DFT results

Formula; System; Theory; Remark; ⁶⁹Ga isotropic hyperfine coupling [MHz]; b(⁶⁹Ga) (axial hf term, A∥ = a + 2b) [MHz]
alpha-gallium nitride; Sc(Ga)-Mn(Ga) pair, charge +2, spin 1, about Cs symmetry, nucleus: Ga with 4 N at 1.92 to 2.04 Å, 3.21 Å from the atom with the most spin, mean of 2 alike; HSE; the isotropic part lacks core polarization; 25.7; 1.76